DFT results

LDA gives a V_O (q = 0) center (site 1 of 2) in CsCo₃O₆ [#12] (supercell of 30 atoms) (remark: doubtful: the smearing may have much effect on the result) a spin polarisation near the Fermi level of -32.35 %, a net spin moment of the cell of 4.555 μB and a largest spin moment on one atom of 0.509 μB.
MACE-MPA-0 (machine-learned potential) predicts that Ti₂WCo₃Ge₃ [#38] has a volume of 13.5 Å³/atom.
SOGGA gives a Pt_Ni center in ZrNiSi [#129] (1 of 8 replaced) a density of states within about 0.4 eV of the Fermi level of 0.586 states/eV per atom.
PET-OMat-S (machine-learned potential) predicts that Br substituting for I (site 2 of 2) in K2ScTlI6 [R3] (1 in 24) has a substitution energy of -0.60 eV.
r2SCAN predicts that Ni₁₂CrGe₅ [#12] (two solute atoms near each other) has a density of states within about 0.4 eV of the Fermi level of 0.650 states/eV per atom, a spin polarisation near the Fermi level of 11.08 %, a net spin moment of the cell of 8.483 μB, a largest spin moment on one atom of 2.982 μB and an interaction energy of the pair (negative for attraction) of -0.031 eV.
WC predicts that Cd₂ZnNAs [#11] has a calculated band gap of 0.00 eV.
r2SCAN gives a Zn_Al center in MgY₂Al [#123] (1 of 8 replaced) a density of states within about 0.4 eV of the Fermi level of 0.686 states/eV per atom.
PET-OMat-S (machine-learned potential) gives the (100) surface of CoNi3 [Imm2] (3.7 Å film) a surface energy of 2.43 J/m2.
PBEsol predicts that a v_In (q = 0) center in V₆PtIn [#200] (32-atom cell, μi = μi(pure element)) has a defect formation energy of 2.63 eV.
PBEsol gives the (101̄0) surface plane of Mg₂Pd₃Sn [#164] (15.6 Å thick) a density of states within about 0.2 eV of the Fermi level of 0.386 states/eV per atom.
PBEsol predicts that ScAgO2 [P63/mmc] has a volume of 13.5 Å³/atom.
BEEF-vdW gives Ce₅Fe₂B₆ [#166] (remark: doubtful: this method may have relaxed the cell to another structure than the given one) a density of states within about 0.4 eV of the Fermi level of 1.176 states/eV per atom.